Cs2SrPu3O12 in P-1 | r2SCAN+U | electrons per atom (filled shells, O 2p): 4.5 | band centre from the valence band top (filled shells, O 2p): -2.41 eV
Cu3Ga3Te4Se2 in Cc | r2SCAN+rVV10 shifted to the HSE06 gap | refractive index at 589 nm (at 17° from a): 3.71 | refractive index at 589 nm (along b): 3.78 | refractive index at 589 nm (at 16° from c): 3.83
Tl2CdVF6 in Fm-3m | r2SCAN+U | sizes of spin moments (with spin-orbit coupling, V): 2.27 μB | net spin moment (with spin-orbit coupling): 3.00 μB per formula unit
VFeRu2 in Fm-3m | r2SCAN meta-GGA | interband ε2 (0.5 eV): 28 | interband ε2 (0.75 eV): 31 | interband ε2 (1 eV): 39 | interband ε2 (1.25 eV): 68 | interband ε2 (1.5 eV): 44 | interband ε2 (2 eV): 43